First-principles data

LaBiAl2O6 in R32, at 8 GPa; RPBE; computed smallest direct gap: 2.958 eV
rhombohedral Mg₃InAlO₆ in R3m; RPBE; computed smallest direct gap: 2.911 eV
rhombohedral InGaPAs in R3m; HSE06@PBE; computed smallest direct gap: 0.737 eV
MgCd2Se3 in P21, +1% uniaxial strain along [010], other dimensions held; HSE03; computed smallest direct gap: 1.960 eV